r2SCAN with spin–orbit coupling predicts that Li₃CuZr₂S₆ (C2/m, no. 12) has a valence spin splitting of 0.00 meV, a valence spin splitting coefficient α of 0.00 eV Å, a conduction spin splitting of 0.00 meV and a conduction spin splitting coefficient α of 0.00 eV Å.

r2SCAN with spin–orbit coupling predicts that Ba2La(CO3)3F (P21/m) has a valence spin splitting of 0.00 meV, a valence spin splitting coefficient α of 0.00 eV Å, a conduction spin splitting of 0.00 meV and a conduction spin splitting coefficient α of 0.00 eV Å.

r2SCAN with spin–orbit coupling predicts that ZrTiPt₂Sn₂ (Pm, no. 6) has a valence spin splitting of 0.00 meV, a conduction spin splitting of 9 meV and a conduction spin splitting coefficient α of 0.18 eV Å.

r2SCAN with spin–orbit coupling predicts that Sn₃Se₂Cl₂ (C2/m, no. 12) has a valence spin splitting of 0.00 meV, a valence spin splitting coefficient α of 0.00 eV Å, a conduction spin splitting of 0.00 meV and a conduction spin splitting coefficient α of 0.00 eV Å.

r2SCAN with spin–orbit coupling gives Rb₄Ag₂SbP (Amm2, no. 38) a valence spin splitting of 3 meV, a conduction spin splitting of 0.00 meV and a conduction spin splitting coefficient α of 0.13 eV Å.

r2SCAN with spin–orbit coupling predicts that Y₃(BO₃)S₃ (P-1, no. 2) has a valence spin splitting of 0.00 meV, a valence spin splitting coefficient α of 0.00 eV Å, a conduction spin splitting of 0.00 meV and a conduction spin splitting coefficient α of 0.00 eV Å.

r2SCAN with spin–orbit coupling predicts that (NO)(BrOF₄) (Pnma, no. 62) has a valence spin splitting of 0.00 meV, a valence spin splitting coefficient α of 0.00 eV Å, a conduction spin splitting of 0.00 meV and a conduction spin splitting coefficient α of 0.00 eV Å.

r2SCAN with spin–orbit coupling gives C₂₆H₃₂N₄O₈Zn (P-1, no. 2) a valence spin splitting of 0.00 meV, a valence spin splitting coefficient α of 0.00 eV Å, a conduction spin splitting of 0.00 meV and a conduction spin splitting coefficient α of 0.00 eV Å.

r2SCAN with spin–orbit coupling predicts that KIBr (I4/mmm, no. 139) has a valence spin splitting of 0.00 meV, a valence spin splitting coefficient α of 0.00 eV Å, a conduction spin splitting of 0.00 meV and a conduction spin splitting coefficient α of 0.00 eV Å.

r2SCAN with spin–orbit coupling gives CaZnGe₂O₆ (C2/c, no. 15) a valence spin splitting of 0.00 meV, a valence spin splitting coefficient α of 0.00 eV Å, a conduction spin splitting of 0.00 meV and a conduction spin splitting coefficient α of 0.00 eV Å.

r2SCAN with spin–orbit coupling gives C₂₁H₁₆N₂ (P-1, no. 2) a valence spin splitting of 0.00 meV, a valence spin splitting coefficient α of 0.00 eV Å, a conduction spin splitting of 0.00 meV and a conduction spin splitting coefficient α of 0.00 eV Å.

r2SCAN with spin–orbit coupling gives SrHfO3 (R-3) a valence spin splitting of 0.00 meV, a valence spin splitting coefficient α of 0.00 eV Å, a conduction spin splitting of 0.00 meV and a conduction spin splitting coefficient α of 0.00 eV Å.

r2SCAN with spin–orbit coupling gives CaZnSnO₄ (Imma, no. 74) a valence spin splitting of 0.00 meV, a valence spin splitting coefficient α of 0.00 eV Å, a conduction spin splitting of 0.00 meV and a conduction spin splitting coefficient α of 0.00 eV Å.

r2SCAN with spin–orbit coupling predicts that BaCu₂GeS₄ (P3₁21, no. 152) has a valence spin splitting of 32 meV, a valence spin splitting coefficient α of 0.30 eV Å and a conduction spin splitting of 0.00 meV.

r2SCAN with spin–orbit coupling predicts that SrYCoO₄ (C2, no. 5) has a valence spin splitting of 4 meV, a conduction spin splitting of 0.00 meV and a conduction spin splitting coefficient α of 0.05 eV Å.

r2SCAN with spin–orbit coupling predicts that Na₂NiRh₂S₆ (C2/m, no. 12) has a valence spin splitting of 0.00 meV, a valence spin splitting coefficient α of 0.00 eV Å, a conduction spin splitting of 0.00 meV and a conduction spin splitting coefficient α of 0.00 eV Å.

r2SCAN with spin–orbit coupling gives RuIn₃ (P4₂/mnm, no. 136) a valence spin splitting of 0.00 meV, a valence spin splitting coefficient α of 0.00 eV Å, a conduction spin splitting of 0.00 meV and a conduction spin splitting coefficient α of 0.00 eV Å.

r2SCAN with spin–orbit coupling predicts that Sr₂ThF₈ (I4/mmm, no. 139) has a valence spin splitting of 0.00 meV, a valence spin splitting coefficient α of 0.00 eV Å, a conduction spin splitting of 0.00 meV and a conduction spin splitting coefficient α of 0.00 eV Å.

r2SCAN with spin–orbit coupling gives C₁₂H₁₀Br₂N₂Zn (P-1, no. 2) a valence spin splitting of 0.00 meV, a valence spin splitting coefficient α of 0.00 eV Å, a conduction spin splitting of 0.00 meV and a conduction spin splitting coefficient α of 0.00 eV Å.

r2SCAN with spin–orbit coupling gives Rb₂KScI₆ (Fm-3m, no. 225) a valence spin splitting of 0.00 meV, a valence spin splitting coefficient α of 0.00 eV Å, a conduction spin splitting of 0.00 meV and a conduction spin splitting coefficient α of 0.00 eV Å.

r2SCAN with spin–orbit coupling predicts that Cs₂SrSnCl₆ (Fm-3m, no. 225) has a valence spin splitting of 0.00 meV, a valence spin splitting coefficient α of 0.00 eV Å, a conduction spin splitting of 0.00 meV and a conduction spin splitting coefficient α of 0.00 eV Å.

r2SCAN with spin–orbit coupling gives Rb2NaInBr6 (I4/m) a valence spin splitting of 0.00 meV, a valence spin splitting coefficient α of 0.00 eV Å, a conduction spin splitting of 0.00 meV and a conduction spin splitting coefficient α of 0.00 eV Å.

r2SCAN with spin–orbit coupling gives Rb₂Al₂V₂O₉ (P-1, no. 2) a valence spin splitting of 0.00 meV, a valence spin splitting coefficient α of 0.00 eV Å, a conduction spin splitting of 0.00 meV and a conduction spin splitting coefficient α of 0.00 eV Å.

r2SCAN with spin–orbit coupling predicts that C₆H₁₅NO₄ (P-3, no. 147) has a valence spin splitting of 0.00 meV, a valence spin splitting coefficient α of 0.00 eV Å, a conduction spin splitting of 0.00 meV and a conduction spin splitting coefficient α of 0.00 eV Å.